With PBE0-D3(BJ)//ωB97X-D3(BJ), we obtain for gaseous NbO(OMe)2⁻ (singlet, anion of: dimethoxooxoniobium) an E(triplet) − E(singlet) of 0.29 eV.

With ωB97M-V//ωB97X-D3(BJ), we obtain for gaseous HfI2 (name: hafnium diiodide) (remark: spin-contaminated) an E(triplet) − E(singlet) of 0.45 eV.

With r²SCAN-D4//ωB97X-D3(BJ), we obtain for gaseous FeCpEt(CO) (name: carbonyl(cyclopentadienyl)(ethyl)iron) (remark: a ground state's spin is unsure) an E(triplet) − E(singlet) of 0.27 eV.

Calculations on gaseous RhCl3 (name: rhodium trichloride) with PBE0-D3(BJ)//ωB97X-D3(BJ) (remark: a ground state's spin is unsure) yield an E(triplet) − E(singlet) of -0.14 eV and an electronic energy of the quintet relative to the singlet of 0.16 eV.